{"formula": "cubic BP(110) surface", "case": "16.0 Å slab", "xc": "PBEsol+D3", "valence band maximum below the vacuum level [eV]": 5.48}
{"formula": "In₃PAs₂(100) surface", "sg": "C2", "case": "18.9 Å slab", "xc": "SCAN", "valence band maximum below the vacuum level [eV]": 5.11}
{"formula": "AlTaO4", "sg": "I-4m2", "case": "(100) surface, 5.7 Å film", "xc": "HSE06@PBE", "valence band maximum below the vacuum level [eV]": 7.26}
{"formula": "Ag₂LiCl₂Br(112̄0) surface", "sg": "P3m1", "case": "7.7 Å slab", "xc": "GGA-PBE", "valence band maximum below the vacuum level [eV]": 6.16}
{"formula": "InS", "case": "2D sheet", "xc": "PBE+D3(BJ)", "valence band maximum below the vacuum level [eV]": 6.40}
{"formula": "ordered GaP₀.₅As₀.₅(112̄0) surface", "sg": "P3m1", "case": "3.9 Å slab", "xc": "GGA-PBEsol", "valence band maximum below the vacuum level [eV]": 5.66}
{"formula": "Ga₂AlP₃", "case": "(010)-cut slab, ~12 Å thick ({110} of the parent cubic lattice), outermost P replaced by N", "xc": "GGA-PBE", "valence band maximum below the vacuum level [eV]": 4.95}
{"formula": "InCl(001) surface", "sg": "Cmcm", "case": "6.8 Å slab", "xc": "GGA-PBE", "valence band maximum below the vacuum level [eV]": 5.39}
{"formula": "MgZnO2", "case": "(001) film, about 11 Å thick, with Hg for the outermost Zn", "xc": "HSE", "valence band maximum below the vacuum level [eV]": 3.98}
{"formula": "GeSc₂Se₂Te₂(100) surface", "sg": "Imm2", "case": "8.5 Å slab", "xc": "GGA-PBE", "valence band maximum below the vacuum level [eV]": 4.63}
{"formula": "tetragonal scheelite BiVO₄(001) surface", "sg": "I4₁/a", "case": "8.7 Å slab", "xc": "GGA-PBEsol", "valence band maximum below the vacuum level [eV]": 7.15}
{"formula": "alpha-PbO2-type SnO2", "sg": "Pbcn", "case": "(001) surface, 10.5 Å film", "xc": "GGA-PBEsol", "valence band maximum below the vacuum level [eV]": 7.32, "expt.": "SnO2 (P42/mnm): ionisation energy 7.9 eV (valence band maximum relative to vacuum)"}
{"formula": "ordered Hf₀.₅Zr₀.₅O₂(010) surface", "sg": "P2₁/m", "case": "7.2 Å slab", "xc": "HSE06@PBE", "valence band maximum below the vacuum level [eV]": 7.17}
{"formula": "BeZn₂S₃(112̄0) surface", "sg": "P3m1", "case": "5.5 Å slab", "xc": "GGA-PBEsol", "valence band maximum below the vacuum level [eV]": 6.20}
{"formula": "Bi₄Sb₂Se₆Te₃", "case": "2D sheet", "xc": "GGA-PBEsol", "valence band maximum below the vacuum level [eV]": 5.74}
{"formula": "2H-SiC", "sg": "P63mc", "case": "(10-10) surface, 13.3 Å film, hydrogen-capped", "xc": "GGA-PBEsol", "valence band maximum below the vacuum level [eV]": 4.93}
{"formula": "rutile GeO₂(001) surface", "case": "7.2 Å slab", "xc": "DFT-LDA", "valence band maximum below the vacuum level [eV]": 7.14}
{"formula": "MoSeTe", "sg": "P3m1", "case": "2D sheet, 1L", "xc": "HSE", "remark": "doubtful", "valence band maximum below the vacuum level [eV]": 5.89}
{"formula": "Al2AsP", "sg": "P3m1", "case": "(11-20) surface, 7.8 Å film", "xc": "HSE06@PBE", "valence band maximum below the vacuum level [eV]": 6.06}
{"formula": "Ge(001) surface", "sg": "Cmcm", "case": "19.8 Å layer with hydrogen surface passivation", "xc": "GGA-PBEsol", "valence band maximum below the vacuum level [eV]": 4.17}
{"formula": "InTe", "sg": "P6₃/mmc", "case": "2D sheet, 1L", "xc": "HSE", "valence band maximum below the vacuum level [eV]": 5.88}
{"formula": "MgGeN₂(112̄0) surface", "sg": "P3m1", "case": "6.4 Å slab", "xc": "HSE06@PBE", "valence band maximum below the vacuum level [eV]": 5.95}
{"formula": "ordered In₀.₅Ga₀.₅Se₀.₅Te₀.₅", "sg": "R3m", "case": "2D sheet, 3-layer-thick film", "xc": "PBE+D3", "remark": "doubtful", "valence band maximum below the vacuum level [eV]": 4.45}
{"formula": "ordered Sn₀.₅Ge₀.₅Se₀.₅Te₀.₅(112̄0) surface", "sg": "R3m", "case": "6.3 Å slab", "xc": "GGA-PBEsol", "valence band maximum below the vacuum level [eV]": 4.54}